AlH(CH₃)₂Cl* + NiCl* -> Al(CH₃)₂Cl* + NiHCl* on Al-terminated NiAl (100) by rev-vdW-DF2 (remark: further bonds break past the saddle) => Al-H distance in the transition state (breaking bond) 1.74 Å, H-Ni distance in the transition state (forming bond) 3.12 Å, magnitude of the transition state's imaginary frequency (rigid slab) 206 cm-1, net Bader charge on the adsorbate in the transition state -2.96 e, zero-point correction to the forward barrier -0.04 eV
AlH₂(CH₃O)(ads) → AlH(CH₃O)(ads) + H(ads) on Al-terminated D023-ZrAl₃(110) by rev-vdW-DF2 => Al-H distance in the transition state (breaking bond) 3.17 Å, magnitude of the transition state's imaginary frequency (rigid slab) 311 cm-1, net Bader charge on the adsorbate in the transition state -1.23 e, zero-point correction to the forward barrier -0.06 eV
reaction AlH(acac)* → Al(acac)* + H* on Al/Cu-terminated η2-CuAl(001) (axes b < c < a), acac: acetylacetonate by rev-vdW-DF2 => Al-H distance in the transition state (breaking bond) 2.57 Å, magnitude of the transition state's imaginary frequency (rigid slab) 458 cm-1, net Bader charge on the adsorbate in the transition state -1.54 e, zero-point correction to the forward barrier -0.07 eV
splitting of chemisorbed AlH₃Cl into adsorbed AlH₂Cl and a hydrogen adatom on Al-terminated Ni₂Al₃(101̄1) by rev-vdW-DF2 => Al-H distance in the transition state (breaking bond) 3.14 Å, magnitude of the transition state's imaginary frequency (rigid slab) 326 cm-1, net Bader charge on the adsorbate in the transition state -1.80 e, zero-point correction to the forward barrier -0.09 eV